Simulation summary

According to RPBE on r²SCAN+rVV10 geometries, a shorted capacitor of polar (Pca21) Hf0.5Zr0.5O2 (001) between Mo(110) electrodes (8 cation planes thick, ordered alloy, bcc Mo strained to fit the film, abrupt single-domain model, polarization counted from cubic fluorite, with Y in place of all the outermost cations and 1/2 O removed for each outermost cation at its top interface) (remark: not checked against measurements) has an average electron barrier of the two contacts, poled up minus poled down of -0.95 eV and an energy of the up-polarized state relative to the down-polarized state of -0.47 J/m^2.